First-principles data

[r2SCAN+U (U by linear response)] TaFeO4 (I4_1md), element: Fe: r2SCAN bandgap with only the r2SCAN-derived Hubbard U = 3.32 eV
[r2SCAN+U (U by linear response)] MnCl2 (Pnnm), element: Mn: r2SCAN bandgap with only the r2SCAN-derived Hubbard U = 4.93 eV